First-principles data

a-InGaZnO (In:Ga:Zn = 1:1:2), In atom (neighbours O at 2.05, 2.05, 2.13, 2.30 and 2.61 Å; nearest metal Zn at 3.15 Å; 6.39 Å from the defect) at an O vacancy holding one H (charge 0; as H on metal; the missing O was bonded to 1 Ga and 2 Zn; nearest metals Ga at 1.8 Å, Zn at 2.1 Å, Zn at 2.7 Å, Zn at 2.8 Å and Zn at 3.7 Å) | LAK on r2SCAN geometries (remark: not checked against measurements; a learned potential made the glass; it may ionize in a larger cell; the isotropic part lacks core polarization; this form is never the stable one in HSE06) | isotropic ¹¹⁵In HFCC: 66.0 MHz | ¹¹⁵In HFCC (smallest-magnitude principal component): 65.0 MHz | ¹¹⁵In A-tensor principal value (middle by absolute value): 65.0 MHz | principal hyperfine parameter Aii of ¹¹⁵In (largest in magnitude): 68.0 MHz
amorphous InGaZnO4 of low density (4.75 g/cm³), In atom (neighbours O at 2.00, 2.07, 2.08, 2.21 and 2.22 Å; nearest metal Ga at 2.96 Å; 4.88 Å from the defect) at an O vacancy (charge +1; the missing O was bonded to 2 In and 1 Ga; nearest metals Ga at 1.9 Å, In at 2.0 Å, In at 2.5 Å, Ga at 3.3 Å and In at 3.7 Å) | HSE06 on r2SCAN geometries (remark: not checked against measurements; a learned potential made the glass; this method's Ga and In couplings were 30 to 70% too small in two measured radicals; the isotropic part lacks core polarization; this form is never the stable one in HSE06) | isotropic ¹¹⁵In HFCC: 45.0 MHz | ¹¹⁵In HFCC (smallest-magnitude principal component): 41.7 MHz | ¹¹⁵In A-tensor principal value (middle by absolute value): 41.9 MHz | principal hyperfine parameter Aii of ¹¹⁵In (largest in magnitude): 51.5 MHz
amorphous In-Ga-Zn oxide (In:Ga:Zn = 5:1:3), In atom (neighbours O at 2.15, 2.17, 2.30, 2.32 and 2.45 Å; nearest metal Zn at 3.15 Å; 2.11 Å from the defect) with the most spin in its sphere at an O vacancy (charge +1; the missing O was bonded to 2 In, 1 Ga and 1 Zn; nearest metals In at 2.1 Å, Zn at 2.3 Å, In at 2.6 Å, In at 3.2 Å and Ga at 3.2 Å) | HSE06 on r2SCAN geometries (remark: not checked against measurements; a learned potential made the glass; it may ionize in a larger cell; this method's Ga and In couplings were 30 to 70% too small in two measured radicals; the isotropic part lacks core polarization; this form is never the stable one in HSE06) | isotropic ¹¹⁵In HFCC: 4430 MHz | ¹¹⁵In HFCC (smallest-magnitude principal component): 4350 MHz | ¹¹⁵In A-tensor principal value (middle by absolute value): 4354 MHz | principal hyperfine parameter Aii of ¹¹⁵In (largest in magnitude): 4584 MHz
amorphous In-Ga mixed oxide with a molar In-to-Ga ratio of 1:1, In atom (neighbours O at 2.09, 2.18, 2.19, 2.21, 2.22 and 2.42 Å; nearest metal Ga at 3.15 Å; 4.11 Å from the defect) at an O vacancy holding one H (charge 0; as H on metal; the missing O was bonded to 2 In and 1 Ga; nearest metals Ga at 1.8 Å, In at 2.3 Å, In at 2.6 Å, In at 3.7 Å and In at 3.7 Å) | LAK on r2SCAN geometries (remark: not checked against measurements; a learned potential made the glass; it may ionize in a larger cell; the isotropic part lacks core polarization; this form is never the stable one in HSE06) | isotropic ¹¹⁵In HFCC: 123 MHz | ¹¹⁵In HFCC (smallest-magnitude principal component): 121 MHz | ¹¹⁵In A-tensor principal value (middle by absolute value): 121 MHz | principal hyperfine parameter Aii of ¹¹⁵In (largest in magnitude): 128 MHz
amorphous In-Ga mixed oxide with a molar In-to-Ga ratio of 1:5, In atom (neighbours O at 2.10, 2.13, 2.14, 2.24 and 2.58 Å; nearest metal Ga at 3.12 Å; 3.55 Å from the defect) with the most spin in its sphere at an O vacancy holding one H (charge 0; as H on metal; the missing O was bonded to 3 Ga; nearest metals Ga at 1.7 Å, Ga at 1.8 Å, Ga at 2.2 Å, Ga at 3.4 Å and Ga at 3.5 Å) | HSE06 on r2SCAN geometries (remark: not checked against measurements; a learned potential made the glass; it may ionize in a larger cell; this method's Ga and In couplings were 30 to 70% too small in two measured radicals; the isotropic part lacks core polarization; this form is never the stable one in HSE06) | isotropic ¹¹⁵In HFCC: 3681 MHz | ¹¹⁵In HFCC (smallest-magnitude principal component): 3622 MHz | ¹¹⁵In A-tensor principal value (middle by absolute value): 3623 MHz | principal hyperfine parameter Aii of ¹¹⁵In (largest in magnitude): 3797 MHz
a-InGaZnO (In:Ga:Zn = 1:2:1), In atom (neighbours O at 2.06, 2.15, 2.15 and 2.35 Å; H at 1.86 Å; nearest metal Ga at 2.92 Å; 1.86 Å from the defect) at an O vacancy holding one H (charge 0; as H on metal; the missing O was bonded to 2 In and 1 Ga; nearest metals Zn at 1.7 Å, Ga at 1.9 Å, In at 2.4 Å, In at 2.5 Å and In at 3.8 Å) | HSE06 on r2SCAN geometries (remark: not checked against measurements; a learned potential made the glass; it may ionize in a larger cell; this method's Ga and In couplings were 30 to 70% too small in two measured radicals; the isotropic part lacks core polarization; this form is never the stable one in HSE06) | isotropic ¹¹⁵In HFCC: 1991 MHz | ¹¹⁵In HFCC (smallest-magnitude principal component): 1937 MHz | ¹¹⁵In A-tensor principal value (middle by absolute value): 1938 MHz | principal hyperfine parameter Aii of ¹¹⁵In (largest in magnitude): 2096 MHz
a-InGaZnO (In:Ga:Zn = 2:3:1), In atom (neighbours O at 2.11, 2.11, 2.14, 2.17 and 2.19 Å; nearest metal Zn at 2.88 Å; 4.65 Å from the defect) at an O vacancy (charge +1; the missing O was bonded to 2 In and 1 Ga; nearest metals In at 2.3 Å, In at 2.4 Å, Ga at 2.9 Å, In at 3.0 Å and Zn at 3.4 Å) | r2SCAN meta-GGA (remark: not checked against measurements; a learned potential made the glass; it may ionize in a larger cell; this method's Ga and In couplings were 30 to 70% too small in two measured radicals; the isotropic part lacks core polarization; this form is never the stable one in HSE06) | isotropic ¹¹⁵In HFCC: 265 MHz | ¹¹⁵In HFCC (smallest-magnitude principal component): 265 MHz | ¹¹⁵In A-tensor principal value (middle by absolute value): 265 MHz | principal hyperfine parameter Aii of ¹¹⁵In (largest in magnitude): 266 MHz
amorphous In-Ga mixed oxide with a molar In-to-Ga ratio of 2:1, In atom (neighbours O at 1.95, 2.03, 2.04 and 2.07 Å; nearest metal In at 3.12 Å; 4.68 Å from the defect) at an O vacancy (charge +1; the missing O was bonded to 2 In and 1 Ga; nearest metals Ga at 1.9 Å, In at 2.0 Å, In at 2.7 Å, In at 3.3 Å and In at 3.5 Å) | LAK on r2SCAN geometries (remark: not checked against measurements; a learned potential made the glass; it may ionize in a larger cell; the isotropic part lacks core polarization; this form is never the stable one in HSE06) | isotropic ¹¹⁵In HFCC: 46.0 MHz | ¹¹⁵In HFCC (smallest-magnitude principal component): 44.6 MHz | ¹¹⁵In A-tensor principal value (middle by absolute value): 45.2 MHz | principal hyperfine parameter Aii of ¹¹⁵In (largest in magnitude): 48.0 MHz
a-InGaZnO (In:Ga:Zn = 3:1:2), In atom (neighbours O at 2.08, 2.11, 2.13, 2.21 and 2.22 Å; H at 2.08 Å; nearest metal Zn at 3.09 Å; 2.08 Å from the defect) at interstitial H (charge 0; as H on metal; nearest metals Zn at 1.9 Å, In at 2.1 Å, In at 2.4 Å, Zn at 2.8 Å and In at 3.3 Å) | HSE06 on r2SCAN geometries (remark: a learned potential made the glass; the structure isn't a minimum in HSE06; this method's Ga and In couplings were 30 to 70% too small in two measured radicals; the isotropic part lacks core polarization; this form is never the stable one in HSE06) | isotropic ¹¹⁵In HFCC: -317 MHz | ¹¹⁵In HFCC (smallest-magnitude principal component): -301 MHz | ¹¹⁵In A-tensor principal value (middle by absolute value): -322 MHz | principal hyperfine parameter Aii of ¹¹⁵In (largest in magnitude): -328 MHz
a-InGaZnO (In:Ga:Zn = 5:1:6), In atom (neighbours O at 2.08, 2.12, 2.13, 2.18 and 2.20 Å; nearest metal Zn at 3.04 Å; 4.82 Å from the defect) at an O vacancy (charge +1; the missing O was bonded to 2 In and 2 Zn; nearest metals In at 2.0 Å, Zn at 2.1 Å, In at 2.2 Å, Zn at 2.6 Å and Ga at 3.6 Å) | HSE06 on r2SCAN geometries (remark: not checked against measurements; a learned potential made the glass; this method's Ga and In couplings were 30 to 70% too small in two measured radicals; the isotropic part lacks core polarization; this form is never the stable one in HSE06) | isotropic ¹¹⁵In HFCC: 26.9 MHz | ¹¹⁵In HFCC (smallest-magnitude principal component): 25.7 MHz | ¹¹⁵In A-tensor principal value (middle by absolute value): 25.7 MHz | principal hyperfine parameter Aii of ¹¹⁵In (largest in magnitude): 29.4 MHz
a-InGaZnO (In:Ga:Zn = 2:1:1), In atom (neighbours O at 2.11, 2.16, 2.21, 2.24, 2.27 and 2.30 Å; nearest metal Zn at 3.17 Å; 4.74 Å from the defect) at an O vacancy holding one H (charge 0; as H on metal; the missing O was bonded to 3 In and 1 Zn; nearest metals In at 1.8 Å, Zn at 2.1 Å, In at 2.2 Å, In at 2.4 Å and Ga at 3.3 Å) | r2SCAN meta-GGA (remark: not checked against measurements; a learned potential made the glass; it may ionize in a larger cell; this method's Ga and In couplings were 30 to 70% too small in two measured radicals; the isotropic part lacks core polarization; this form is never the stable one in HSE06) | isotropic ¹¹⁵In HFCC: 57.9 MHz | ¹¹⁵In HFCC (smallest-magnitude principal component): 57.3 MHz | ¹¹⁵In A-tensor principal value (middle by absolute value): 57.9 MHz | principal hyperfine parameter Aii of ¹¹⁵In (largest in magnitude): 58.5 MHz
amorphous In-Ga-Zn oxide (In:Ga:Zn = 1:4:1), In atom (neighbours O at 2.11, 2.11, 2.17, 2.19, 2.26 and 2.57 Å; nearest metal Ga at 3.29 Å; 5.13 Å from the defect) at an O vacancy (charge +1; the missing O was bonded to 1 Ga and 2 Zn; nearest metals Ga at 1.8 Å, Zn at 2.0 Å, Zn at 2.3 Å, Ga at 3.2 Å and Ga at 3.5 Å) | LAK on r2SCAN geometries (remark: not checked against measurements; a learned potential made the glass; the isotropic part lacks core polarization; this form is never the stable one in HSE06) | isotropic ¹¹⁵In HFCC: 82.0 MHz | ¹¹⁵In HFCC (smallest-magnitude principal component): 80.0 MHz | ¹¹⁵In A-tensor principal value (middle by absolute value): 80.0 MHz | principal hyperfine parameter Aii of ¹¹⁵In (largest in magnitude): 87.0 MHz
a-InGaZnO (In:Ga:Zn = 3:2:1), In atom (neighbours O at 2.08, 2.11, 2.12 and 2.18 Å; nearest metal Zn at 2.96 Å; 2.19 Å from the defect) with the most spin in its sphere at an O vacancy holding one H (charge 0; as H on metal; the missing O was bonded to 1 In, 1 Ga and 1 Zn; nearest metals Zn at 1.9 Å, Ga at 1.9 Å, In at 2.2 Å, Ga at 3.3 Å and Ga at 3.8 Å) | r2SCAN meta-GGA (remark: not checked against measurements; a learned potential made the glass; this method's Ga and In couplings were 30 to 70% too small in two measured radicals; the isotropic part lacks core polarization; this form is never the stable one in HSE06) | isotropic ¹¹⁵In HFCC: 2167 MHz | ¹¹⁵In HFCC (smallest-magnitude principal component): 2103 MHz | ¹¹⁵In A-tensor principal value (middle by absolute value): 2108 MHz | principal hyperfine parameter Aii of ¹¹⁵In (largest in magnitude): 2290 MHz
amorphous In-Ga-Zn oxide (In:Ga:Zn = 2:1:2), In atom (neighbours O at 2.08, 2.13, 2.25 and 2.35 Å; nearest metal Zn at 3.19 Å; 2.1 Å from the defect) with the most spin in its sphere at an O vacancy (charge +1; the missing O was bonded to 3 In; nearest metals In at 2.1 Å, In at 2.2 Å, In at 2.6 Å, In at 3.3 Å and Zn at 3.5 Å) | r2SCAN meta-GGA (remark: not checked against measurements; a learned potential made the glass; this method's Ga and In couplings were 30 to 70% too small in two measured radicals; the isotropic part lacks core polarization; this form is never the stable one in HSE06) | isotropic ¹¹⁵In HFCC: 3024 MHz | ¹¹⁵In HFCC (smallest-magnitude principal component): 2940 MHz | ¹¹⁵In A-tensor principal value (middle by absolute value): 2943 MHz | principal hyperfine parameter Aii of ¹¹⁵In (largest in magnitude): 3188 MHz
amorphous In-Ga-Zn oxide (In:Ga:Zn = 3:1:1), In atom (neighbours O at 1.97, 2.04, 2.09 and 2.10 Å; nearest metal In at 3.06 Å; 2.56 Å from the defect) at an O vacancy (charge +1; the missing O was bonded to 4 In; nearest metals In at 2.1 Å, In at 2.2 Å, In at 2.6 Å, In at 2.6 Å and In at 3.7 Å) | HSE06 on r2SCAN geometries (remark: not checked against measurements; a learned potential made the glass; it may ionize in a larger cell; this method's Ga and In couplings were 30 to 70% too small in two measured radicals; the isotropic part lacks core polarization; this form is never the stable one in HSE06) | isotropic ¹¹⁵In HFCC: 115 MHz | ¹¹⁵In HFCC (smallest-magnitude principal component): 114 MHz | ¹¹⁵In A-tensor principal value (middle by absolute value): 114 MHz | principal hyperfine parameter Aii of ¹¹⁵In (largest in magnitude): 117 MHz
amorphous In-Zn mixed oxide with a molar In-to-Zn ratio of 2:1, In atom (neighbours O at 2.13, 2.17, 2.18 and 2.18 Å; nearest metal Zn at 3.11 Å; 2.03 Å from the defect) with the most spin in its sphere at an O vacancy holding one H (charge 0; as H on metal; the missing O was bonded to 2 In and 1 Zn; nearest metals In at 2.0 Å, In at 2.0 Å, Zn at 3.0 Å, Zn at 3.3 Å and In at 3.7 Å) | LAK on r2SCAN geometries (remark: not checked against measurements; a learned potential made the glass; it may ionize in a larger cell; the isotropic part lacks core polarization; this form is never the stable one in HSE06) | isotropic ¹¹⁵In HFCC: 4617 MHz | ¹¹⁵In HFCC (smallest-magnitude principal component): 4520 MHz | ¹¹⁵In A-tensor principal value (middle by absolute value): 4527 MHz | principal hyperfine parameter Aii of ¹¹⁵In (largest in magnitude): 4804 MHz